First-principles data

| formula | symmetry | system | method | density of states N(E) averaged over approximately EF ± 0.2 eV [states/eV per atom] |
|---|---|---|---|---|
| (1 0 0)-oriented CuClI surface | #2 | 12.1 Å thick layer | GGA-PBEsol | 0.955 |
| Ba5Zn4Ga | #123 | - | vdW-DF3-opt2 | 0.744 |